HSEsol gives Tl3BrF2 in P2_1/m, No. 11 a calculated minimum direct band gap of 3.76 eV, a density ρ of 7.58 g/cm3 and an energy relative to competing phases of 10 meV atom⁻¹.